PBEsol on r2SCAN geometries gives C on O's site (2.2 Å into the monoclinic HfO2(010) from the electrode's outer plane; nearest its centre are C at 0.0 Å, Ti at 2.0 Å and Hf at 2.1 Å) in a stack of TiN(001)/m-HfO2(010)/TiN(001) stack (remark: atoms' shifts narrowly missed their lab check; one small model of the interface; the stack has a lower, rebuilt form; includes a wider rearrangement of the stack) an initial-state Ti 2p binding energy shift due to the defect, for a single atom 2.0 Å from the defect centre of -0.05 eV, an initial-state ΔBE(Hf 4f) due to the defect (single atom, lower ΔBE of 2 site types 2.1 Å from defect center) of -0.75 eV, a change in Hf 4f binding energy on introducing the defect (initial-state model, single atom, higher in value of 2 kinds of site 2.1 Å from the defect centre) of -0.48 eV, an initial-state Hf 4f binding energy shift due to the defect, for a single atom 2.4 Å from the defect centre of -0.11 eV, an initial-state O 1s binding energy shift due to the defect, for a single atom 2.6 Å from the defect centre of 0.10 eV and an initial-state O 1s binding energy shift due to the defect, for a single atom 2.7 Å from the defect centre of -0.87 eV.